Calculations on Ta7Mo (P-1, triclinic) with DFT-r2SCAN yield a length of lattice vector a of 3.272 Å, a cell parameter along the b axis of 4.654 Å and a c of 9.716 Å.
With DFT-r2SCAN, we obtain for a (100)-oriented surface of SrRuIrGa2 (I-4m2, tetragonal) (d_slab = 6.4 Å) an average nearest-neighbor distance ⟨dNN⟩ of 2.583 Å, a z_max − z_min of the slab's atomic positions of 4.691 Å and a shortest interatomic contact of 2.390 Å.
With r2SCAN+D4, we obtain for an isolated sheet of CeH2P2O6 (P-3m1, trigonal) (3-layer slab) a calculated band-gap energy of 1.69 eV.
With HSE06+D3, we obtain for an isolated sheet of HfS2 (R-3m, rhombohedral) (4-layer slab) a calculated lowest direct bandgap of 2.854 eV.
With DFT-PBEsol, we obtain for the neutral point defect V_In (site 3 of 4) in EuAg4In8 (C2/m, monoclinic) (26-site supercell) a density of states within about 0.4 eV of the Fermi energy of 0.669 states/eV per atom, a degree of spin polarisation around EF of 47.12 %, a cell spin magnetic moment of 13.92 μB and a maximum site-projected spin moment of 6.872 μB.
Calculations on a (010)-oriented surface of α-PbO2 (Pbcn, orthorhombic) (d_slab = 11.9 Å) with r2SCAN+rVV10 yield an electron affinity χ of 7.15 eV.
Calculations on the point defect O_N (site 2 of 2) in Ti8Al2C3N3 (P-3m1, trigonal) (doped with 11.1% oxygen) with DFT-r2SCAN yield a length of lattice vector a of 3.031 Å, a c of 23.45 Å, an average of the 6 shortest interatomic distances from the doping site of 2.155 Å and a ΔV_atom/V_atom of 0.043 %.
Calculations on the neutral point defect Sc_i in Cs2RbScAt6 (Fm-3m, cubic) (30-site supercell) with DFT-r2SCAN (remark: doubtful) yield a maximum site-projected spin moment of 0.893 μB.
Calculations on InGaAlN2P (C2, monoclinic) with DFT-r2SCAN yield a calculated density of 4.930 g/cm³, an average nearest-neighbor distance ⟨dNN⟩ of 2.068 Å, a length of lattice vector a of 5.006 Å, a cell parameter along the b axis of 14.62 Å, a c of 4.980 Å and a conventional-cell β of 91.15 °.
With DFT-PBEsol, we obtain for a (100)-oriented surface of Rb2AgAuH6 (I4/mmm, tetragonal) (d_slab = 8.7 Å) a specific surface energy of 0.19 J m⁻².
Calculations on Zr substituting for Mo in Mo (Im-3m) (1 in 32) with DFT (LDA) (remark: doubtful: it includes the strain energy of another functional's geometry) yield an energy of substitution of -0.31 eV.
Calculations on Nb3WRh4Ni8 (I4/mmm) with DFT-PBEsol yield a bulk modulus K of 255 GPa.
With DFT-PBEsol, we obtain for the neutral point defect B_N (next to 1 B) in GaAl6BN8 (F-43m, cubic) (32-site supercell) a cell spin magnetic moment of 1.999 μB and a maximum site-projected spin moment of 0.569 μB.
With DFT-HSE06, we obtain for the point defect P_Se (site 2 of 4) in FeSb2Se4 (P-1, triclinic) (1 in every 16 substituted) (remark: not the ground state) a cell spin magnetic moment of 7.123 μB and a maximum site-projected spin moment of 3.366 μB.
With DFT-r2SCAN, we obtain for Li3Hg2In3Se3S5 (P1, triclinic) an enthalpy of formation of -0.89 eV/atom.
Calculations on PuOs2Si2 (I4/mmm) with DFT-r2SCAN yield a mean atomic volume of 17.0 Å³/atom.
With DFT-r2SCAN, we obtain for Cd3Zn4S7 (Cm, monoclinic) a length of lattice vector a of 13.05 Å, a cell parameter along the b axis of 3.931 Å and a c of 12.01 Å.
Calculations on YPdBC (P4/nmm, tetragonal) with DFT (LDA) yield a density of states within about 0.2 eV of the Fermi energy of 0.206 states/eV per atom.
Calculations on Hf2PtSi3 (Fmmm, orthorhombic) with DFT-PBEsol yield an enthalpy of formation of -0.75 eV/atom.
With DFT-HSE06, we obtain for Mg7In2Ga2 (C2/m, monoclinic) a density of states within about 0.4 eV of the Fermi energy of 0.311 states/eV per atom.
Calculations on a (010)-oriented surface of Ti2Ta4Nb (P-1, triclinic) (d_slab = 18.3 Å) with DFT-PBEsol yield a specific surface energy of 2.58 J m⁻².
With DFT-r2SCAN, we obtain for the neutral point defect Pd_In in YPd9In2 (P4/mmm, tetragonal) (24-site supercell) a mean radial shift ⟨Δr⟩ of the defect's first neighbours (negative if inward) of -0.012 Å and a largest displacement magnitude among host-lattice atoms of 0.023 Å.
With DFT-PBEsol, we obtain for the point defect Ag_Pt in LaPtCu4 (P-6m2, hexagonal) (1 in every 6 substituted) an energy of substitution of 1.47 eV.
Calculations on MgZnSe2 (P1, triclinic) with DFT-r2SCAN yield a length of lattice vector a of 4.099 Å, a cell parameter along the b axis of 6.684 Å and a c of 10.92 Å.
With DFT-PBEsol, we obtain for ZrTiNbN3 (C2/c) a lowest zone-centre optic mode frequency (negative when imaginary) of -74.53 cm-1.
With HSE12s+SOC, we obtain for a (100) film of MgLaY (about 8 Å thick, with Zn for the outermost Mg) (remark: doubtful: this k-mesh is coarse for a metal) a WF of 3.08 eV.
With PBEsol+U, we obtain for the point defect Zn_Al (site 1 of 2) in ScInAl2N4 (Pmm2, orthorhombic) (1 in every 8 substituted) (remark: doubtful) a cell spin magnetic moment of 0.498 μB and a maximum site-projected spin moment of 0.056 μB.
With DFT-r2SCAN, we obtain for Ge2Si5C5 (P3m1) a density of states within about 0.4 eV of the Fermi energy of 0.100 states/eV per atom.
With DFT-HSE06, we obtain for the (100) surface of SrAg5In (I-4m2) (10.8 Å film) (remark: doubtful: it includes the strain energy of another functional's geometry) a specific surface energy of 0.73 J m⁻².
Calculations on vanadium on the Te site in a sheet of Te2SeO7 (1 in every 8 substituted) with DFT-r2SCAN yield a calculated widest band gap in the vicinity of the Fermi level of 1.309 eV and a calculated HOMO-LUMO energy gap ΔEHL of 1.309 eV.
Calculations on a neutral Pd vacancy (site 1 of 2) in Pd3NiS4 (P42/m) (32-atom cell) with DFT-HSE06 yield a calculated widest band gap in the vicinity of the Fermi level of 0.828 eV and a calculated HOMO-LUMO energy gap ΔEHL of 0.000 eV.
Calculations on Hf2NbAl (Cmcm, orthorhombic) with DFT-PBEsol yield a lowest zone-centre optic mode frequency (negative when imaginary) of 84.71 cm-1.